{"compound": "α-ZnP2", "system": "under uniaxial strain of -1.5% in the [001] direction", "method": "r2SCAN", "remark": "without LO-TO splitting", "highest zone-center phonon [cm⁻¹]": 484}
{"compound": "Ga3AlRb4Si2Ge2", "space_group": "Imm2", "method": "r2SCAN", "longest distance from Rb to its first shell of neighbours [Å]": 4.251}
{"compound": "Ga2SrH6", "space_group": "R3m", "system": "using the RaGa2H6 cell parameters", "method": "HSE06+D3(BJ)", "lowest optical phonon at the zone centre (negative if imaginary) [cm⁻¹]": -479.0}
{"compound": "AlIn4Sb3As2", "space_group": "Imm2", "method": "HSEsol", "calculated smallest direct gap [eV]": 0.557, "hole mass (harmonic mean over directions) [m_e]": 0.093}
{"compound": "ScIn2GaN4", "space_group": "C2/m", "method": "PBEsol", "lowest optical phonon at the zone centre (negative if imaginary) [cm⁻¹]": 95.42}
{"compound": "Ba2O", "space_group": "P4/nmm", "method": "vdW-DF2", "density of states within about 0.2 eV of the Fermi level [states/eV per atom]": 0.814}
{"compound": "Rb2SiSe3", "space_group": "P-1", "method": "PBEsol", "calculated band gap [eV]": 1.97}
{"compound": "brownmillerite Sr2In2O5", "space_group": "Ima2", "system": "-1% uniaxial strain along [001]", "method": "PBEsol", "energy relative to the unstrained cell [meV/atom]": 0.616, "uniaxial stress, positive in tension [GPa]": -1.267}